At the r²SCAN+rVV10 level, an m-ZrO2 (-111) slab in vacuum (P21/c, 5 cation layers) (3 HCl(ads) per side per cell, cell area 44 Å²) (remark: not checked against measurements) shows a surface excess stress parallel to the cell edge of length 6.76 Å (positive values indicate tension) of -2.63 N/m, a surface stress perpendicular to the 6.76 Å cell edge (tensile positive) of -2.67 N/m and a magnitude of the surface shear stress along the 6.76 Å cell edge of 0.43 N/m.

According to r²SCAN+rVV10, SiMe3(NHSiMe3) adsorbed on bare InP(110) (molecularly adsorbed at 0.68 per nm²) has a surface distortion energy of 0.27 eV, a ΔE_def of the adsorbate of 0.52 eV, an E_int between the deformed adsorbate and surface of -1.81 eV and a nonlocal dispersion contribution to the adsorption energy of -0.62 eV.

According to r²SCAN with semicore states, an O atom (bonded to 2 In and 3 Zn at 1.95 to 2.50 Å) in indium zinc oxide (amorphous, 1 In per 1 Zn) (melt-quench model no. 4, without defects) (remark: such values missed their lab check; a learned potential made the glass) has a C_Q(¹⁷O) of 3.04 MHz.

At the PW6B95-D3(BJ)//ωB97X-D3(BJ) level, the gas-phase reaction Ru(EtCp)(dmpd) + C6H5OH → Ru(OC6H5)(dmpd) + EtCpH (second reactant: a molecular model of a phenolic hydroxyl; surface modeled: an oxidised carbon mask, or a resist; EtCpH: 1-ethylcyclopentadiene, dmpd: 2,4-dimethylpentadienyl) (remark: not checked against measurements; the saddle lies below the separated products) shows a ΔH‡ (298 K, singlet path, vs. separated reactants) of 148.3 kJ mol⁻¹.

According to r²SCAN+rVV10, (Sc, Nb) co-doped monoclinic Hf0.5Zr0.5O2 (P21/c) with 12.5% Sc and 12.5% Nb on the cation sites (zero stress, one Hf12Zr12Sc4Nb4O64 special quasirandom structure (SQS)) has a Z*(Sc), mean of 3.98 e, a Z*(Hf), mean of 5.24 e, a Z*(Zr), mean of 5.31 e, a Z*(Nb), mean of 6.23 e and a Z*(O), mean of -2.62 e.

At the r²SCAN+rVV10 level, a C atom (in C8H13HfO; bonded to H, 2 C and Hf; one of 4 alike) of the adsorbed product of the step O-H* + Hf(MeCp)2Me(OMe) → O-Hf(MeCp)Me(OMe)* + MeCpH on (-111)-oriented monoclinic HfO2 after surface hydroxylation (2.3 × 10¹⁴ terminal and 2.3 × 10¹⁴ bridging OH groups/cm²) (surface coverage 0.76 nm⁻²) (remark: the product may have lower forms) shows an interatomic distance between bonded C and H atoms of 1.08 Å, a d_min(C–C) of 1.41 Å, a longest C–C bond of 1.42 Å, an interatomic distance between bonded C and Hf atoms of 2.53 Å and a perpendicular height above the outermost heavy atom of the adsorbate-free substrate of 2.9 Å.

At the ωB97M-V//ωB97X-D3(BJ) level, gaseous BH2(OH) (name: hydroxyborane) shows an energy change of the cation on relaxation from the neutral geometry of -0.78 eV.

At the GGA-PBEsol level, a twin boundary parallel to (-111) in β-phase Ga2O3 (remark: from thin grains and few k-points, so it can be tenths of an eV off) shows an energy of the highest occupied state relative to the bulk valence-band top of 0.14 eV and a lowest empty level relative to the bulk CBM of -0.17 eV.

According to G0W0@r²SCAN + r²SCAN relaxation energies, Ru on Ta's site in B-Ta2O5 [C2/c] (remark: less sure for a partly filled d or f shell; a charge may not be stable; the host's gap is unsure; not converged with the cell's size; not checked against measurements) has a (+2/+3) thermodynamic transition level above the valence band edge of 0.69 eV.

According to r2SCAN meta-GGA, an In atom (bonded to 5 O; 3.61 Å from the defect) at interstitial H (charge -1; as a hydroxyl; nearest metals Zn at 2.5 Å, In at 2.5 Å, In at 2.6 Å, Zn at 2.6 Å and In at 3.6 Å) in amorphous InGaZnO4 of low density (5.24 g/cm³) (remark: such values missed their lab check, which had only other elements; a learned potential made the glass; metals trap two of the electrons, and in HSE06 such forms are almost never as stable as charge +1; includes a lasting rearrangement of the glass) has a nuclear quadrupole interaction constant C_Q(¹¹⁵In) of -370 MHz and a η (EFG) of 0.37.

At the PBE0-D3(BJ)//ωB97X-D3(BJ) level, the gas-phase oxidative addition Rh(EtCp)(CO) + NH3 → RhH(EtCp)(NH2)(CO) (remark: the same calculation in ωB97M-V missed its lab check on activation energies) shows a ΔH‡ (298 K, singlet path, vs. separated reactants) of -3.6 kJ mol⁻¹.

At the ωB97M-V//ωB97X-D3(BJ) level, gaseous [Cu(iPr-amd)]2 (name: (N,N'-diisopropylacetamidinato)copper dimer) shows an energy change of the cation on relaxation from the neutral geometry of -0.22 eV.

At the DFT-LDA level, wurtzite ZnO with titanium substituted on 2.08% of cation sites and a compensating cation-vacancy concentration of 2.08% of cation sites (single-domain, fully relaxed Zn46TiO48 supercell, one special quasi-random structure) (remark: not checked against measurements) shows an elastic tensor component C11 of 203 GPa, an elastic tensor component C12 of 126 GPa, an elastic tensor component C13 of 113 GPa, an elastic tensor component C33 of 219 GPa and an elastic tensor component C44 of 36 GPa.

According to rev-vdW-DF2, AlH(CH3) adsorbed on Al/Sc-terminated Al3Sc(111) precovered with 16.4 Al per nm² (1.16 nm² cell) (remark: the surface itself rearranges; an adsorbed state may be short-lived) has a shortest bond from adsorbate Al to surface Al of 2.54 Å, a smallest bond length between H of the adsorbate and Al of the surface of 1.71 Å, an Al–C bond distance in the adsorbate of 1.97 Å, a C–H bond distance in the adsorbate of 1.10 Å and an Al–H bond distance in the adsorbate of 1.81 Å.

At the scalar-relativistic ωB97M-V level, a pair of neutral Co and Sr atoms in vacuum (lowest state found, referenced to the free atoms) (remark: not checked against measurements) shows an interatomic potential energy U(r) at r = 2 Å of 1.275 eV and an interatomic potential energy U(r) at r = 2.2 Å of 0.810 eV.

According to PBEsol on rescaled r²SCAN geometries, the C_i-N_i defect pair in tetragonal copper dialuminide [I4/mcm] (96-site supercell of the θ phase, d(C–N) = 2.78 Å, 2 host atoms adjacent to both, CN(C–Al) = 4, CN(N–Al) = 4) (remark: not checked against measurements) has a binding energy Eb (positive values indicate an attractive interaction) of -0.554 eV.

At the ωB97M-V/SMD//B3LYP-D4 level, the third transition state in the aqueous cleavage of the Ga-Sb bond of GaCl2(H2O)-SbH2 (a cluster model of GaSb) by HF (3 further explicit waters, etchant at 1 mol/L, a path on which the metal first binds the new group; at this point: Ga-Sb breaks) shows a Wiberg bond index of the Ga–Sb bond to the leaving group of 0.46, a partial charge on the central Ga from IAO population analysis of 0.95 e and an intrinsic atomic orbital (IAO) charge of the departing antimony of 0.54 e.

At the HSE06 hybrid DFT level, a vacancy in α-germanium (total magnetic moment 0 μB for q = 0 and 1 μB for q = -1) (remark: the spin is unsure; such values missed their lab check) shows a reorganisation energy λ for q = 0, starting at the q = -1 equilibrium geometry of 0.04 eV, a Huang–Rhys factor in charge state 0, starting from the geometry of charge state -1 of 4.8, a ħω_eff, charge state q = 0, along the 0/-1 configuration coordinate of 8 meV, a reorganisation energy λ for q = -1, starting at the q = 0 equilibrium geometry of 0.03 eV, a Huang–Rhys factor in charge state -1, starting from the geometry of charge state 0 of 3.4 and a ħω_eff, charge state q = -1, along the 0/-1 configuration coordinate of 9 meV.

According to binary-encounter-Bethe (BEB) theory on Hartree-Fock orbitals with an ωB97M-V threshold, gaseous Pd(OH)2 (name: dihydroxopalladium) (remark: not checked against measurements; its ionization threshold is unsure; Hartree-Fock's electronic state may differ from DFT's) has an electron-impact TICS at 10 eV of 0.00254 Å², an electron-impact TICS at 12 eV of 0.106 Å², an electron-impact TICS at 15 eV of 0.684 Å², an electron-impact TICS at 20 eV of 2.20 Å², an electron-impact TICS at 30 eV of 4.72 Å² and an electron-impact TICS at 50 eV of 7.11 Å².

At the ωB97M-V//r²SCAN+rVV10 level, the reaction Hf* + F* + Hacnac(g) → Hf(acnac)* + HF(g) (acnac = 4-iminopent-2-en-2-olate) at a top Hf atom (originally bonded to 6 F) on (100)-oriented HfF4 surface (cell area 1.52 nm²) (remark: not checked against measurements) shows a reaction energy of the ligand uptake step of -1.25 eV.

According to DFT-LDA, a parallel bilayer of MoS2 in AbA BcB stacking (at +2% biaxial strain, sites lettered from the bottom, anions in capitals) (remark: not checked against measurements) has a valence band edge referenced to the upper vacuum level of -5.510 eV and a conduction band edge Ec relative to the vacuum level on the upper side of -4.727 eV.

At the RPBE//r²SCAN+rVV10 level, the reaction EtOH → C2H5O* + H* (by C-H scission, with the H going to the surface's N; EtOH = ethanol) on bare TiN(100) slab (supercell area of 1.16 nm²) (remark: not checked against measurements) shows a ΔEr for forming the adsorbed products from the non-interacting reactants of 1.33 eV.

According to HSE06 hybrid DFT, a technetium dopant on a gallium site in wurtzite gallium nitride (total magnetic moment 2 μB for q = +2 and 1 μB for q = +1) has a (+1/+2) thermodynamic transition level above the valence band edge of 1.51 eV and a (+1/+2) thermodynamic transition level below the conduction band edge of 1.71 eV.

At the r²SCAN+rVV10 level, SiH2(NHtBu)2 adsorbed on bare Ru(0001) (coverage 0.63 per nm², intact) (remark: this method missed its lab check; at best metastable, as a reacted form is lower in r2SCAN+rVV10) shows an adsorption energy E_ads (negative = exothermic) of -1.09 eV.